First-principles data

- CoSn3 [Cmce]: r2SCAN total magnetic moment per atom 0.00 μB per atom
- orthorhombic strontium thioaluminate [Fddd]: HSE06 calculated smallest direct gap 4.85 eV, calculated SOC-corrected band gap 4.82 eV, mass per unit volume 2.72 g/cm³, decomposition energy ΔEd (compound minus competing phases) -90 meV per atom